Crystal, Space group, System, Theory, Remark, Result
monoclinic HfO2, P21/c, "Zr on Hf's site next to interstitial H, net spin 1 μB at charge 0 and 0 μB at charge -1, in a metastable form at charge -1", HISS, one charge is never the lowest (negative U); a lower electronic state was found; the host also self-traps holes; such values missed their lab check, vertical photoluminescence energy for hole capture at charge -1 5.46 eV
Mo(110)-(2×1) with 0.5 ML of O in threefold hollow sites, -, "surface Mo atom (bonded to 2 O and 10 Mo, and to O of the adsorbate; 1.1 Å below the adsorbate-free surface's top heavy atom) beside intact adsorbed BuOH, coverage = 0.89/nm2", r²SCAN on r²SCAN+rVV10 geometries, -, Mo Bader charge (ground state) 0.69 e; Bader charge of Mo with the core hole (hole charge included) 0.24 e
nitrided GeO2 on Ge(001), -, O atom (bonded to 2 Ge at 1.75 to 1.76 Å with an angle of 120°; 5.0 Å into the amorphous GeO2 from the interface) in a stack, r²SCAN ΔSCF on HSE06 geometries, atoms' shifts narrowly missed their lab check; one small model of the interface, ΔBE(O 1s) vs. the amorphous GeO2 interior mean -0.16 eV
wurtzite ZnO doped with 66.7% Mg on the cation sites, -, "zero stress, one Mg32Zn16O48 special quasirandom structure (SQS)", r2SCAN meta-GGA, not checked against measurements, "low-frequency dielectric constant for E ⊥ c, clamped cell 6.23; static k value along c at fixed strain 7.40"
(110)-oriented TiO2/SnO2 superlattice in the rutile structure, -, "space group P-1, 2 cation layers alternating with 2, stress-free, rutile prototype axes with b ≥ a", DFT-LDA, the same calculation in PBEsol on the r2SCAN+rVV10 structure missed its lab check, high-frequency dielectric constant along a 5.22; high-frequency relative permittivity ε_∞ in the b direction 5.15; optical permittivity ε_∞ along c 6.22
"cleavage of hydrogen from surface-bound SiH2F, with SiHF and H both staying adsorbed, on NiSi2(111) terminated by silicon", -, -, optB88-vdW//rev-vdW-DF2, the same calculation in rev-vdW-DF2 missed its lab check, activation barrier relative to the adsorbed reactant 0.74 eV
reaction WH2Cp2* + H* → WH2(Cp)* + CpH* on W(110), -, -, rev-vdW-DF2, "this method missed its lab check; the barrier may be far too high, as the path may not begin at the reactant's lowest pose; only an estimate, as no saddle converged", activation energy relative to the separately adsorbed reactants 1.62 eV
single Ca adatom on suspended graphene containing a triple vacancy, -, -, rev-vdW-DF2 on r²SCAN+rVV10 geometries, the same calculation in r2SCAN+rVV10 missed its lab check, "binding energy at the global-minimum site with respect to the free atom, positive if bound 4.43 eV; relative energy of the permeation transition state (reference: isolated atom) -2.37 eV; energy at the most stable site relative to an adatom on the pristine sheet -3.51 eV; energy relative to an adatom on the pristine sheet at the transition state for passing through -1.45 eV"